At the r2SCAN on HSE06 geometries level, P incorporated on the N sublattice next to interstitial F (P_N–Fᵢ) in hexagonal gallium nitride (charge 0, spin 1/2, about Cs symmetry, nucleus: Ga with 3 N at 1.91 to 1.93 Å and 1 P at 2.27 Å, 2.27 Å from the atom with the most spin) (remark: this charge is never the stable one; the isotropic part lacks core polarization; in a test radical the isotropic part was over 25% off the all-electron value) shows an isotropic ⁶⁹Ga hyperfine coupling a of 104 MHz and an axial ⁶⁹Ga hyperfine coupling b (A∥ = a + 2b) of 53.4 MHz.